Simulation summary

GAM gives neutral P_i in ordered In0.4Al0.6P0.4As0.6 (C2, monoclinic) (30-atom cell, from the pure elements) (remark: doubtful: it includes the strain energy of another functional's geometry) a formation enthalpy of 3.06 eV.

HSE06 hybrid DFT gives neutral V_Zn (next to 4 Se) in ordered ZnSe0.75Te0.25 (Amm2, orthorhombic) (32-atom cell, from the pure elements) (remark: doubtful: it includes the strain energy of another functional's geometry) a formation enthalpy of 3.98 eV.

GGA-PBEsol gives neutral V_Fe (next to 11 Fe and 3 Ge) in Fe5Ge (P-3m1, trigonal) (36-atom cell, Fe-rich) a formation enthalpy of 1.08 eV.

DFT-LDA gives neutral F_i in ordered In0.6Ga0.4As0.8Sb0.2 (Cm, monoclinic) (30-atom cell, from the pure elements) (remark: doubtful: it includes the strain energy of another functional's geometry) a formation enthalpy of -1.90 eV.

GGA-PBEsol gives a neutral Ag-on-Pt antisite (next to 4 Pt and 8 Zn) in Pt3AgZn2 (P4/mmm) (24-atom cell, from the pure elements) a formation enthalpy of 0.71 eV.

HSE06 hybrid DFT gives neutral V_Sc (8-fold site) in InAgPd2Sc4 (R-3m, rhombohedral) (32-atom cell, from the pure elements) (remark: doubtful: it includes the strain energy of another functional's geometry) a formation enthalpy of 1.95 eV.

MS1 gives neutral As_i in Sc5As3 (P63/mcm, hexagonal) (32-atom cell, As-rich) (remark: doubtful: it includes the strain energy of another functional's geometry) a formation enthalpy of -1.14 eV.

MACE-MPA-0 (machine-learned potential) predicts that neutral O_i in AuMg7 (Fm-3m, cubic) (64-atom cell, Au-rich) has a formation enthalpy of -4.75 eV.

HSE06 hybrid DFT predicts that a neutral Si vacancy in TaNb2Si2 (P4/mbm) (30-atom cell, from the pure elements) (remark: doubtful: it includes the strain energy of another functional's geometry) has a formation enthalpy of 2.18 eV.

GGA-PBEsol predicts that a neutral Cu interstitial in LaCu2Ga3 (P6/mmm) (36-atom cell, from the pure elements) has a formation enthalpy of 2.03 eV.

rev-vdW-DF2 gives neutral V_Zn (12-fold site) in Zn5YMg7 (Cm, monoclinic) (26-atom cell, from the pure elements) (remark: doubtful: it includes the strain energy of another functional's geometry) a formation enthalpy of 1.18 eV.

r2SCAN+rVV10 gives a neutral Mo vacancy in Ti2WMoTe8 (P-6m2) (48-atom cell, from the pure elements) a formation enthalpy of 3.35 eV.

r2SCAN meta-GGA gives neutral Te_Hf in ZrHfCTe (P-3m1, trigonal) (32-atom cell, from the pure elements) a formation enthalpy of 6.00 eV.

GGA-PBEsol predicts that neutral Mg_In in In3Pd3Mg (R-3m, rhombohedral) (28-atom cell, from the pure elements) has a formation enthalpy of -0.37 eV.

vdW-DF3-opt1 predicts that neutral W_Mo (next to 4 S and 2 Te) in ordered W0.5Mo0.5S1.25Te0.75 (Pm, monoclinic) (24-atom cell, from the pure elements) (remark: doubtful: it includes the strain energy of another functional's geometry) has a formation enthalpy of 0.36 eV.

HSE06 hybrid DFT predicts that neutral V_Ti in Rh2Ti2La (I4/mmm, tetragonal) (25-atom cell, from the pure elements) (remark: doubtful: it includes the strain energy of another functional's geometry) has a formation enthalpy of 2.41 eV.